Simulation summary

InAl3N4 (space group Cm) | r²SCAN | hole Fröhlich coupling constant: 1.7 | electron polaron coupling constant α: 0.59
Sr₂MgSb₂ (space group Cmc2₁, orthorhombic), electrons | r2SCAN + spin-orbit coupling | Seebeck coefficient at 300 K and a carrier concentration of 1e+18 cm⁻³: -384 μV/K | Seebeck coefficient at 300 K and a carrier concentration of 1e+19 cm⁻³: -195 μV/K | Seebeck coefficient at 300 K and a carrier concentration of 1e+20 cm⁻³: -59 μV/K
SrBiO₃ (space group R3̄c, rhombohedral), electrons | HSE06 + spin-orbit coupling | Seebeck coefficient at 300 K and a carrier concentration of 1e+18 cm⁻³: 5 μV/K | Seebeck coefficient at 300 K and a carrier concentration of 1e+19 cm⁻³: 5 μV/K | Seebeck coefficient at 300 K and a carrier concentration of 1e+20 cm⁻³: 5 μV/K | Seebeck coefficient at 300 K and a carrier concentration of 1e+21 cm⁻³: 5 μV/K
YVF₅ (space group C2/c, monoclinic), at 300 K | r2SCAN+U | phonon thermal conductivity along the a axis: 5.0 W/(m K) | lattice thermal conductivity along [010]: 2.7 W/(m K) | lattice part of the thermal conductivity along c: 3.3 W/(m K)
Ag3(SO4)F (space group P-43m) | r²SCAN | total (electronic + ionic) dielectric constant: 9
As₂Se₂S (space group R3̄m, rhombohedral) | r2SCAN + spin-orbit coupling (remark: The undoped crystal's own electrons and holes change the coefficient by 10 μV/K or more up to 10¹⁸ per cm³ at 600 K and up to 10¹⁹ at 900 K, and the second set's often at heavier doping and lower temperature too. Those values hang on the gap, and on giving electrons and holes the same relaxation time. r2SCAN usually makes a gap too narrow. HSE06 gives these bands a gap of 0.80 eV) | intrinsic Seebeck coefficient at 300 K with DOS scattering: -861 μV/K | intrinsic Seebeck coefficient at 600 K with DOS scattering: -435 μV/K | intrinsic Seebeck coefficient at 900 K with DOS scattering: -284 μV/K
Bi₃InS₆ (space group Cmc2₁, orthorhombic) | r2SCAN+rVV10 | specific isochoric heat capacity c_v at T = 298 K: 0.251 J/(g K)
MgZnO2 (space group P3m1), electrons | HSE06 + spin-orbit coupling | Seebeck coefficient at 600 K and a carrier concentration of 1e+18 cm⁻³: -429 μV/K | Seebeck coefficient at 600 K and a carrier concentration of 1e+19 cm⁻³: -236 μV/K | Seebeck coefficient at 600 K and a carrier concentration of 1e+20 cm⁻³: -83 μV/K
Bi₂Si₃O₉ (space group P6₃/m, hexagonal) | r²SCAN | 1D u_rms(Bi) at 0 K: 0.032 angstrom | 1D u_rms(Si) at 0 K: 0.041 angstrom | 1D u_rms(O) at 0 K: 0.060 angstrom
HgZn₃Se₄ (space group Pmn2₁, orthorhombic) | r²SCAN | temperature coefficient of the band gap at 300 K: -0.22 meV/K | band gap ZPR: -61 meV | E_g(300 K) − E_g(static lattice): -102 meV | E_g(300 K) − E_g(0 K): -41 meV | mean optical dielectric constant: 7.20
Ti₂GeSi (space group P2₁/m, monoclinic) | r²SCAN | ZPE-induced relative change in equilibrium volume: 0.56 % of volume | equilibrium volume at 300 K: 15.50 Å3/atom | density at 300 K: 5.26 g/cm3 | bulk modulus K_0 in the static approximation: 144 GPa | bulk modulus at 0 K: 141 GPa | bulk modulus at 300 K: 138 GPa
Sr4LaO(BO3)3 (space group Cm), at 300 K | r²SCAN | 100 × F_cubic/F_harmonic at classical thermal displacements: 15 | four-phonon share of heat-carrying phonon scattering in per cent: 31 | tunnelling contribution as a percentage of thermal conductivity: 29
ScRhF₆ (space group R3̄, rhombohedral), electrons | HSE06 + spin-orbit coupling | Seebeck coefficient at 300 K and a carrier concentration of 1e+18 cm⁻³: -748 μV/K | Seebeck coefficient at 300 K and a carrier concentration of 1e+19 cm⁻³: -549 μV/K | Seebeck coefficient at 300 K and a carrier concentration of 1e+20 cm⁻³: -351 μV/K | Seebeck coefficient at 300 K and a carrier concentration of 1e+21 cm⁻³: -154 μV/K
ZnGaAlTe₂Se₂ (space group P1, triclinic) | r2SCAN and r2SCAN+rVV10 (remark: signs depend on the cell's orientation) | electronic contribution to the Pockels coefficient r63: 3.39 pm/V | electronic contribution to the Pockels coefficient r52: 3.30 pm/V | electronic contribution to the Pockels coefficient r41: 3.22 pm/V | electronic contribution to the Pockels coefficient r11: 0.44 pm/V | electronic contribution to the Pockels coefficient r43: 0.57 pm/V | electronic contribution to the Pockels coefficient r22: 0.53 pm/V
thenardite-type silver sulfate | r2SCAN + spin-orbit coupling | intrinsic carrier density at 900 K: 5.5e+15 per cm³
Ba₂Cu(PO₄)₂ (space group C2/m, monoclinic), at 600 K | r²SCAN | intragrain lattice thermal conductivity along a for a grain size of 100 nm: 1.3 W/(m K) | lattice contribution to the thermal conductivity along b within one grain of size 100 nm: 1.7 W/(m K) | lattice thermal conductivity along the c axis within a single 100 nm grain: 1.2 W/(m K)